How well do first-principles methods describe cubic Rb3Sb (Fm-3m)?

Band gap. Calculations give 0.49 eV with PBEsol+D3, 0.29 eV with DFT-LDA, 1.07 eV with GW (G0W0@LDA), 0.42 eV with GGA-PBE, 1.11 eV with GW (G0W0@PBE), 1.08 eV with HSE06@PBE, 0.53 eV with GGA-PBEsol, 0.60 eV with PBE+D3(BJ), 1.16 eV with HSEsol, 1.11 eV with r²SCAN+rVV10, 0.81 eV with PBEsol+D3(BJ), 1.04 eV with r2SCAN meta-GGA, 1.21 eV with HSE06 hybrid DFT and 1.47 eV with DD-RSH-CAM with spin-orbit coupling. Experiment gives 1.0 eV (β).

Lattice constant a. Calculations give 8.756 Å with GGA-PBEsol and 8.85 Å with r2SCAN meta-GGA. In the lab it is 8.84 Å (BiF3 type).